Calculated properties

## β-Si3N4(0001) slab terminated by 6.0 NH2 and 6.0 NH per square nanometer of surface, N atom (in F5H5HfN3W; bonded to 2 H and Hf) of the adsorbed product of the step Hf-N-H* + WF6 → Hf-N-WF5* + HF (earlier: HfCl4 binds at N-H and loses Cl as HCl, then NH3 replaces the grafted group's Cl with NH2, releasing HCl (three times)), adsorbed at an areal density of 0.67/nm²
PBEsol ΔSCF on r²SCAN+rVV10 geometries results
remark: its lab check passed, but had no case like this; the product may have lower forms
BE(N 1s) relative to E_vac of the surface prior to adsorption (single-line experimental calibration): 401.13 eV
N 1s chemical shift referenced to the substrate's own N 1s line: 0.58 eV